DFT results

crystal; space group; functional; DOS at EF [per eV per atom]
SrCa3GeSi3; Pmm2; r²SCAN; 0.35
Ni14CuAs; Amm2; r²SCAN; 1.10
CaV2Ru3; P4/mmm; r²SCAN; 0.64
PdCu4Ag; Cmmm; r²SCAN; 0.28
NbPd6Te; P4/mmm; r²SCAN; 0.45
HfTi2NiPd3As4; Pm; r²SCAN; 0.21
BaCa2Cu2Ge2; R-3m; r²SCAN; 0.23
Ni2S; Cmc21; r²SCAN; 0.56
BaAu6Sn2; P4/mmm; r²SCAN; 0.26
Sr3Zn3Ga8; Immm; r²SCAN; 0.24
Mg2CoB6; Pbam; r²SCAN; 0.18
Y5AuAl4; P4/mmm; r²SCAN; 0.49